Computed values

crystal, symmetry, system, method, remark, electron affinity [eV], experimental value
LiSi2N3, -, "(110) film, about 9 Å thick (on the ordered crystal's own axes)", WC, -, 1.94, -
As2Te3, C2/m, "sheet, 2 layers", DFT-LDA, -, 4.45, -
Sb2Se2Te, -, ultrathin sheet, PBE+D3, -, 4.75, -
ZnS, -, "(10-10) film, about 10 Å thick", r2SCAN meta-GGA, -, 3.32, -
trigonal bismuth telluroiodide, P3m1, "ultrathin sheet, 3L", HSEsol, doubtful, 3.88, -
orthorhombic sodium bismuth sulfide(010) surface, Fdd2, 11.6 Å thin film, DFT (PBEsol), -, 4.05, -
rhombohedral InGaTe2(11-20) surface, R-3m, 4.2 Å thin film, RPBE, -, 4.54, -
CaZn2Sb2, -, "(10-11)-oriented slab, approx. thickness 14 Å, Cd instead of the outermost Zn", r2SCAN meta-GGA, -, 3.42, -
HgSO4, Pmn21, "(100) surface, 13.1 Å film", r2SCAN meta-GGA, -, 5.90, -
CaFCl, P63/mmc, "(11-20) surface, 5.9 Å film", HSE06@PBE, -, 1.37, -
In2S3, R-3c, "(0001) surface, 8.8 Å film", HSE06+D3(BJ), -, 4.76, -
rhombohedral GeBi2Te4, R3m, "ultrathin sheet, 2L", r2SCAN+rVV10, doubtful, 5.33, -
trigonal magnesium alanate, P-3m1, "ultrathin sheet, 1L nanosheet", HSE06 hybrid DFT, -, 2.69, -
Ge4Si, C2/m, "(100) surface, 5.7 Å film, hydrogen-capped", HSE06@PBE, -, 3.05, -
quartz (silica), P3121, "(0001) surface, 9.2 Å thin film", PBEsol+D3(BJ), -, 4.92, SiO2 (phase not stated): electron affinity = 0.9 eV
KMgBi, -, "(100)-oriented slab, ~7 Å thick, indexed on the ordered crystal's axes", HSE06 hybrid DFT, -, 3.07, -
rhombohedral MnBiSbTe4, R3m, "ultrathin sheet, 1L nanosheet", PBE+D3(BJ), -, 4.03, -
cubic TaSTe(001) surface, F-43m, 10.6 Å thin film, DFT (PBE), -, 4.66, -
rhombohedral CdZnSe2(11-20) surface, R3m, 8.4 Å thin film, r2SCAN meta-GGA, -, 4.06, -
rhombohedral antimony telluride, R-3m, "ultrathin sheet, 1L nanosheet", revPBE+D3(BJ), -, 3.28, -
tetragonal SnSiO4(100) surface, P-421m, 8.9 Å thin film, vdW-DF-cx, -, 5.78, -
tetragonal Cd2ZnS2Se(100) surface, I-4m2, 6.1 Å thin film, rev-vdW-DF2, -, 4.19, -
β-silicon nitride(0001) surface, -, 7.3 Å thin film, DFT-LDA, -, 4.19, Si3N4 (amorphous): electron affinity = 2 eV
orthorhombic Ga3As2Sb(010) surface, Imm2, 18.5 Å thin film, PBEsol+D3(BJ), -, 3.95, -